Simulation summary

cubic InP in F-43m by PBEsol -> In-P bond length (4 nearest P atoms) 2.57 angstrom, force constant k of the In–P stretch (4 nearest P atoms) 5.6 eV/Å²